Crystal & Symmetry & Case & Functional & Remark & Result & measured \\
\hline
GaInSe2 & - & Pb-on-In substitution (Pb_In) in a sheet, 1 in every 9 substituted & LDA & doubtful & net magnetic moment of the simulation cell (spin only) 0.492 Bohr magnetons; maximum site-projected spin moment 0.108 Bohr magnetons & - \\
In2SSe & No. 160 & freestanding sheet, 1 monolayer & PBE+D3(BJ) & doubtful & E_vac − E_VBM 6.09 eV & - \\
BiSbSeTe2 & No. 160 & freestanding sheet, 1 monolayer & PBE+D3(BJ) & - & cleavage energy Ecl 0.47 J/m^2 & - \\
Cu2InO4Sc(11-20) & No. 164 & thickness t = 8.1 Å & HSE & - & theoretical direct gap Eg,dir 1.760 eV & - \\
C54-Si2Ti(001) & - & thickness t = 4.2 Å & LDA & - & density of states within about 0.2 eV of the Fermi energy 0.756 states/eV per atom & - \\
GeSi(11-20) & No. 156 & H-terminated 8.0 Å slab & GGA-PBE & - & nucleus-to-nucleus film thickness excluding hydrogen atoms 6.028 Å; closest contact distance among atoms other than hydrogen 2.356 Å & - \\
beta-N4Si3 & No. 176 & neutral N self-interstitial (N_i), 28-atom supercell, N-rich conditions & SevenNet-0 (machine-learned potential) & - & formation energy 4.73 eV & - \\
InGa3AsPSb2 & Cm & - & HSE & doubtful: it includes the strain energy of another functional's geometry & InGa3As2Sb2–InGa3P2Sb2 mixing energy (Cm endmembers as reference) 9.223 meV atom⁻¹ & - \\
LaNaO2 & No. 141 & Cd-on-Na substitution (Cd_Na), 1 in every 8 substituted & B3LYP & - & theoretical largest spacing between adjacent energy levels near the Fermi level 2.443 eV; theoretical E_LUMO − E_HOMO 0.000 eV & - \\
SnGe & Pmma & (001) surface, 6.2 Å film, hydrogen-capped & GGA-PBEsol & - & electron affinity (EA) 4.25 eV & - \\
NiAgCu2 & P21/m & (010) surface, 5.3 Å film & EAM (force field) & - & surface energy σ 1.42 J/m^2 & - \\
AlN & F-43m & C substituting for N, 1 in 27 & HSE & - & theoretical largest spacing between adjacent energy levels near the Fermi level 3.274 eV; theoretical E_LUMO − E_HOMO 0.000 eV; net magnetic moment of the simulation cell (spin only) 1 Bohr magnetons; maximum site-projected spin moment 0.382 Bohr magnetons & undoped AlN (zinc blende, F-43m): band gap = 5.34 eV (indirect) \\
Hf5ZrN6 & C2/m & - & GGA-PBEsol & - & lattice parameter a 5.513 Å; b-axis length 9.554 Å; lattice constant c 5.510 Å; cell angle beta (conventional cell) 109.5 degrees & - \\
Ga3InSe4 & No. 8 & freestanding sheet, 1 monolayer & LDA & doubtful & E_vac − E_VBM 5.77 eV & - \\
trigonal Te & No. 154 & neutral Te self-interstitial (Te_i), 27-site supercell, all Δμ = 0 relative to the elemental phases & PBE+D3(BJ) & doubtful & formation energy 2.20 eV & - \\
Hf2SSe3 & Pm & sheet, 2 layers & rev-vdW-DF2 & - & orientationally averaged effective hole mass (harmonic average) 0.189 mₑ & - \\
GaN10Sc6Y3 & No. 6 & - & PET-MAD-S 1.6 (machine-learned potential) & - & formation enthalpy -1.88 eV atom⁻¹ & - \\
Al2CoNi2Ti & No. 38 & neutral vacant Ni site (Va_Ni) (next to 6 Al, 2 Co, 4 Ni and 2 Ti), 24-site supercell, all Δμ = 0 relative to the elemental phases & GGA-PBE & doubtful: it includes the strain energy of another functional's geometry & formation energy 1.10 eV & - \\
half-Heusler CoSbZr & - & neutral interstitial H atom (H_i), 24-atom host supercell & GGA-PBEsol & - & displacement d_max of the most displaced host atom 0.101 Å & - \\
MgZnO2 & Cmmm & In substituting for Zn, under +1.6% of biaxial strain in the (001) plane ({001} on the underlying tetragonal axes), 1 in 8 & r²SCAN & - & theoretical largest spacing between adjacent energy levels near the Fermi level 2.112 eV; theoretical E_LUMO − E_HOMO 0.000 eV & Mg0.5Zn0.5O (alloy): band gap = 4.5 eV (film, metastable solid solution) \\
theta-Al2Cu(101) & No. 140 & thickness t = 7.5 Å & GGA-PBEsol & - & E_vac − EF 4.50 eV & - \\
B2SbAs & P-4m2 & neutral As-on-B antisite, 32-atom cell & r²SCAN+rVV10 & - & theoretical E_LUMO − E_HOMO 0.093 eV & - \\
ClCsO3(100) & No. 31 & thickness t = 13.1 Å & GGA-PBEsol & - & theoretical Eg 5.24 eV & - \\
Hf3C2N & I4/mmm & - & PET-MAD-S 1.6 (machine-learned potential) & - & incompressibility 223 GPa & - \\